At the r²SCAN level, orthorhombic Ca$_4$H$_8$N$_2$ in No. 26 shows an energy of formation of -0.64 eV per atom.

According to r²SCAN, B2 PdCu in Pm-3m has a net moment of 0.00 μB per atom.